Calculated properties

AgIrAsO6 (P-31c)
functional: DFT-r2SCAN
N(E_F) with SOC: 0.34 per eV per atom